Within PBEsol + SOC + Boltzmann transport, fcc Ir(110) with 15.1 O atoms per nm², deposited at random and annealed (mean of 2 samples, 125 Å² surface cell) (remark: the same calculation in r2SCAN missed its lab check) is found to have a surface diffuseness 1 − p (0 = fully specular) of 0.887, a dρ/d(1/t) per surface in the thick-film limit, averaged over transport directions of 6.52 μΩ cm nm, a thickness-normalised excess resistivity Δρ·d for one surface of a thick film, current in the [1-10] direction of 5.27 μΩ cm nm and a thickness-normalised excess resistivity Δρ·d for one surface of a thick film, current in the [001] direction of 7.77 μΩ cm nm.
Within PBEsol + Boltzmann transport, O-covered hcp Ru(10-10), 16.3 O atoms nm⁻², random deposition followed by annealing (mean of 2 samples, cut with its top layer 0.78 Å above the next, 92 Å² surface cell) (remark: the same calculation in r2SCAN missed its lab check) is found to have a surface diffuseness 1 − p (0 = fully specular) of 0.774, a dρ/d(1/t) per surface in the thick-film limit, averaged over transport directions of 5.25 μΩ cm nm, a thickness-normalised excess resistivity Δρ·d for one surface of a thick film, current in the [1-210] direction of 7.10 μΩ cm nm and a thickness-normalised excess resistivity Δρ·d for one surface of a thick film, current in the [0001] direction of 3.40 μΩ cm nm.
F/Cu(111) (fcc Cu) at 7.9 F atoms/nm² after random deposition and annealing (2-sample average, 89 Å² lateral cell) was studied in r2SCAN + Boltzmann transport (remark: this method missed its lab check), where its surface diffuseness 1 − p (0 = fully specular) equals 0.572 and its slope of film resistivity versus inverse thickness per surface, thick-film limit equals 6.67 μΩ cm nm.
bcc Mo(110) with one adsorbed Mo atom per cell (112 Å² surface supercell) was studied in r2SCAN + Boltzmann transport (remark: this method missed its lab check), where its surface diffuseness 1 − p (0 = fully specular) equals 0.432, its dρ/d(1/t) per surface in the thick-film limit, averaged over transport directions equals 4.56 μΩ cm nm, its thickness-normalised excess resistivity Δρ·d for one surface of a thick film, current in the [001] direction equals 5.41 μΩ cm nm, its thickness-normalised excess resistivity Δρ·d for one surface of a thick film, current in the [1-10] direction equals 3.70 μΩ cm nm, its cross section for diffuse scattering per defect equals 36.7 Å² and its Δ(ρt)/nd with nd in nm⁻² (clean surface as reference) equals 3.86 μΩ cm nm.